First-principles data

[GGA-PBE] L10 MnGa [P4/mmm], (110) surface, 11.3 Å film: magnetic moment = 1.3 μB per atom
[WC] FeNiZnSn [P4mm], (110) surface, 4.3 Å film: magnetic moment = 0.7 μB per atom
[r²SCAN] TiCrS4 [P2/m], two-dimensional crystal, number of layers: 1: magnetic moment = 0.4 μB per atom
[GGA-PBEsol] TiCo5In2N2 [I4/mmm]: magnetic moment = 0.5 μB per atom
[GGA-PBE] perovskite gadolinium scandium oxide: magnetic moment = 1.4 μB per atom
[WC] rutile CrO2 [P42/mnm], (001) surface, 7.3 Å film: magnetic moment = 0.7 μB per atom
[r²SCAN] 2H-vanadium(IV) sulfide: magnetic moment = 0.3 μB per atom
[GGA-PBE] CoTi, (110) slab, t ≈ 8 Å, outermost Ti atoms replaced with Pt: magnetic moment = 0.5 μB per atom
[r²SCAN] B20 MnSi [P213], (001) surface, 4.5 Å film: magnetic moment = 1.3 μB per atom
[GGA-PBE] NaMnP [P4/nmm], (100)-oriented surface, 3.8 Å thick: magnetic moment = 1.0 μB per atom
[rVV10] VCr2Se2Te4 [C2/m], two-dimensional crystal, number of layers: 1: magnetic moment = 0.6 μB per atom
[r²SCAN] vacancy-ordered double perovskite caesium hexachloromolybdate(IV), (111)-oriented surface, 6.1 Å thick: magnetic moment = 0.2 μB per atom
[r²SCAN] TiNbVTaO8 [Pm]: magnetic moment = 0.2 μB per atom
[LDA] MnNiCl2I2 [Cm], sheet, 1 layer: magnetic moment = 1.1 μB per atom
[GGA-PBEsol] CoCu2 [Fm-3m]: magnetic moment = 0.6 μB per atom
[r²SCAN] diberyllium boride (Be2B), (111) slab, t ≈ 11 Å, outermost Be atoms replaced with Mn: magnetic moment = 0.6 μB per atom